{"formula": "face-centered cubic Co", "xc": "r²SCAN", "formation energy from the elements [eV per atom]": 0.00, "experiment": "formation enthalpy 0.11 kcal/mol (β, fcc, 298 K, relative to α hexagonal Co)"}
{"formula": "hexagonal C(0001)/rhombohedral CrI₃(0001)", "xc": "r²SCAN+rVV10 with HSE06 band edges", "remark": "this method failed a lab check: a barrier's change between two metals on one substrate", "n-type SBH [eV]": 0.383, "p-type SBH [eV]": 1.10}
{"formula": "film of orthorhombic CaAg(010) on tetragonal KN₃(100)", "xc": "r²SCAN+rVV10", "shortest interfacial contact distance [Å]": 2.45, "potential step due to the interface dipole [eV]": 1.13}
{"formula": "hexagonal SrP(101̄0) on top of tetragonal Sr₂TiO₄(001)", "xc": "r²SCAN+rVV10 with HSE06 band edges", "VBO (SrP − Sr₂TiO₄) [eV]": 2.96, "CBO (SrP − Sr₂TiO₄) [eV]": 0.561}